Calculated properties

gallium nitride, Mn dopant on a Ga site next to a Zn dopant on a Ga site, +1 charge state, spin-1, near-Cs symmetry by hybrid DFT (HSE06) => N↑ − N↓ summed over all Ga atoms 0.09 electrons, N↑ − N↓ summed over all Mn atoms 2.22 electrons, N↑ − N↓ summed over all N atoms -0.32 electrons, N↑ − N↓ summed over all Zn atoms 0.00 electrons